Simulation summary

With r2SCAN meta-GGA, we obtain for LaNi₃Ga₂ (P6/mmm) a real part of the relative permittivity at 633 nm of -4.0 and an imaginary part of the dielectric constant at a wavelength of 633 nm of 20.
With r2SCAN meta-GGA, we obtain for SrAu₄Ga₂Sn (R-3m) a real part of the relative permittivity at 633 nm of -16 and an imaginary part of the dielectric constant at a wavelength of 633 nm of 27.
Calculations on Ag₃Al₅ (Cm) with r2SCAN meta-GGA yield a real part of the relative permittivity at 633 nm of -30 and an imaginary part of the dielectric constant at a wavelength of 633 nm of 29.
With r2SCAN meta-GGA, we obtain for SrMgGa₂Al₂ (P-3m1) a real part of the relative permittivity at 633 nm of -6.8 and an imaginary part of the dielectric constant at a wavelength of 633 nm of 24.
With r2SCAN meta-GGA, we obtain for SrZr2Pt2 (I4/mmm) a real part of the relative permittivity at 633 nm of 3.9 and an imaginary part of the dielectric constant at a wavelength of 633 nm of 13.
Calculations on Ti₂AgZn (P4/mmm) with r2SCAN meta-GGA yield a real part of the relative permittivity at 633 nm of 0.83 and an imaginary part of the dielectric constant at a wavelength of 633 nm of 17.
With r2SCAN meta-GGA, we obtain for YbRh₆As₄ (P-6m2) a real part of the relative permittivity at 633 nm of 6.4 and an imaginary part of the dielectric constant at a wavelength of 633 nm of 20.
Calculations on PtTlH₄ (C2/c) with r2SCAN meta-GGA yield a real part of the relative permittivity at 633 nm of 5.7 and an imaginary part of the dielectric constant at a wavelength of 633 nm of 2.5.
With r2SCAN meta-GGA, we obtain for Au₂Zn₈Sn (C2/m) a real part of the relative permittivity at 633 nm of -36 and an imaginary part of the dielectric constant at a wavelength of 633 nm of 16.
With r2SCAN meta-GGA, we obtain for Sc₈C₃NS₄ (R-3m) a real part of the relative permittivity at 633 nm of 13 and an imaginary part of the dielectric constant at a wavelength of 633 nm of 5.6.
Calculations on La2Pd4AlGe3 (P-4m2) with r2SCAN meta-GGA yield a real part of the relative permittivity at 633 nm of -2.5 and an imaginary part of the dielectric constant at a wavelength of 633 nm of 13.
With r2SCAN meta-GGA, we obtain for Pr₃Pt₄ (R-3) a real part of the relative permittivity at 633 nm of 1.5 and an imaginary part of the dielectric constant at a wavelength of 633 nm of 23.
Calculations on Heusler DyCu₂In with r2SCAN meta-GGA yield a real part of the relative permittivity at 633 nm of 2.5 and an imaginary part of the dielectric constant at a wavelength of 633 nm of 15.
With r2SCAN meta-GGA, we obtain for BaAlSi (P6₃/mmc) a real part of the relative permittivity at 633 nm of 10 and an imaginary part of the dielectric constant at a wavelength of 633 nm of 9.9.
With r2SCAN meta-GGA, we obtain for LiSrPdAs₂ (I-4m2) a real part of the relative permittivity at 633 nm of 4.4 and an imaginary part of the dielectric constant at a wavelength of 633 nm of 11.
Calculations on Pd6SnTe2 (I4mm) with r2SCAN meta-GGA yield a real part of the relative permittivity at 633 nm of -9.8 and an imaginary part of the dielectric constant at a wavelength of 633 nm of 20.
With r2SCAN meta-GGA, we obtain for Y₅GeAs₄ (I4/m) a real part of the relative permittivity at 633 nm of 3.9 and an imaginary part of the dielectric constant at a wavelength of 633 nm of 8.0.
Calculations on Ca₃GaSi₃ (Imm2) with r2SCAN meta-GGA yield a real part of the relative permittivity at 633 nm of 7.7 and an imaginary part of the dielectric constant at a wavelength of 633 nm of 6.8.
Calculations on Rb₂PaO₄ (I4/mmm) with r2SCAN meta-GGA yield a real part of the relative permittivity at 633 nm of 4.3 and an imaginary part of the dielectric constant at a wavelength of 633 nm of 1.1.
With r2SCAN meta-GGA, we obtain for SmPd₂As₂ (I4/mmm) a real part of the relative permittivity at 633 nm of 0.26 and an imaginary part of the dielectric constant at a wavelength of 633 nm of 13.
With r2SCAN meta-GGA, we obtain for YPt2Sn (P21/m) a real part of the relative permittivity at 633 nm of -2.3 and an imaginary part of the dielectric constant at a wavelength of 633 nm of 19.
Calculations on Au5Bi2Sb2 (C2/m) with r2SCAN+rVV10 yield a real part of the relative permittivity at 633 nm of -17 and an imaginary part of the dielectric constant at a wavelength of 633 nm of 24.
Calculations on La₄ScMg₃ (P4/mmm) with r2SCAN meta-GGA yield a real part of the relative permittivity at 633 nm of -5.7 and an imaginary part of the dielectric constant at a wavelength of 633 nm of 20.
Calculations on VMnIrGa (I-4m2) with r2SCAN meta-GGA yield a real part of the relative permittivity at 633 nm of 5.9 and an imaginary part of the dielectric constant at a wavelength of 633 nm of 23.